Calculated properties

According to GGA-PBE, the point defect Liᵢ× in LaGdO₃ (space group No. 156) (biaxially strained by +1% in the (0001) plane, supercell of 30 atoms, pure-element chemical potentials) has a ΔEf of 1.1 eV.
At the GGA-PBE level, TiBrCl (space group No. 129) shows a lattice parameter a of 4.580 Å, a c-axis length of 6.457 Å, a mass density of 4.002 g/cm3, a mean nearest-neighbour (NN) spacing of 2.791 Å and a shortest interatomic contact of 2.767 Å.
According to PBEsol+D3(BJ), Ga₂S₂Se (space group No. 44) (remark: doubtful: it includes the strain energy of another functional's geometry) has a ΔHf of -0.6 eV per atom.
According to SevenNet-0+D3(BJ) (machine-learned potential), a neutral Ga-on-S antisite in Ga4Se3S (space group P3m1) (under -2.4% of biaxial strain in the (0001) plane, 32-atom cell, from the pure elements) has a ΔEf of 2.0 eV.
At the AM05 level, AuCuIn₈ (space group No. 21) (remark: doubtful: it includes the strain energy of another functional's geometry) shows a ΔHf of 0.0 eV per atom.
At the GGA-PBE level, the (11-20) surface of Ga3Al2P2As3 (space group R3m) (6.0 Å film) shows a calculated energy band gap of 0.4 eV.
At the BLYP level, the (111) surface plane of Cu (slab thickness = 22.6 Å) shows an average DOS within approximately ±0.2 eV of the Fermi level of 0.304 states/eV per atom.
At the GGA-PBE level, the (010) surface plane of Mg₃Zn₃SSe₅ (space group No. 8) (slab thickness = 18.5 Å) shows an E_vac − E_VBM of 6.0 eV.
At the GGA-PBEsol level, KRbSn₂O₃ (space group No. 166) shows an elastic stiffness constant C33 of 44.10 GPa, an elastic stiffness constant C44 of 15.15 GPa, a highest Gamma-point phonon wavenumber of the calculated cell of 689.8 cm-1, a ν_VRH of 0.191, a vL (polycrystal) of 3.613 km/s and a transverse sound velocity vt of the polycrystalline aggregate of 2.233 km/s.
At the TPSS level, the point defect Sᵢ× in RbCu₄S₃ (space group No. 123) (supercell size: 32 atoms) (remark: doubtful) shows an average DOS within approximately ±0.4 eV of the Fermi level of 0.398 states/eV per atom.
At the r2SCAN meta-GGA level, the point defect Br_Se in Sn₂S₃Se (space group No. 44) (1 of 4 replaced) shows a calculated largest gap near EF of 0.862 eV and a calculated HOMO-LUMO gap of 0.000 eV.
At the r2SCAN meta-GGA level, the point defect Sb_Sn (site 8 of 10) in Sn₅Ge (space group No. 1) (1 of 20 replaced) shows an average DOS within approximately ±0.4 eV of the Fermi level of 0.134 states/eV per atom.